Computed values

* BeTlRbCl4 in P21/m: r2SCAN+rVV10 electron density of states mass 2.4 m_e, effective density of conduction states at 300 K 9.5e+19 per cm³, distance to the next conduction band 0.29 eV, hole mass 2.0 m_e, hole density of states mass 4.8 m_e, effective density of valence states at 300 K 2.6e+20 per cm³
* PuAgRbCl5 in C2/c: r2SCAN+rVV10 electron mass (along c) 8.6 m_e